Computed values

Crystal	Space group	Case	Method	Result
MgTl2SiTe2Se2	C2	-	GGA-PBEsol	polycrystalline longitudinal elastic wave velocity vl 2.606 km s⁻¹; transverse acoustic velocity vT in polycrystalline form 1.434 km s⁻¹; ΘD (elastic) 156.5 K
Pt2Te3	C2/m	silver-on-platinum substitution (next to 6 Te), sublattice concentration 1/12	SevenNet-l3i5 (machine-learned potential)	substitution energy E_sub 1.4 eV
C15 Laves phase BaPt2	-	copper-on-platinum substitution, sublattice concentration 1/16	GGA-PBEsol	substitution energy E_sub 1.0 eV
Pd4In3Al	P4/mmm	magnesium-on-indium substitution (next to 1 Al, 5 In and 8 Pd), sublattice concentration 1/12	r²SCAN+SOC	near-Fermi-level density of states (DOS, window half-width ≈ 0.4 eV) 0.297 states/eV per atom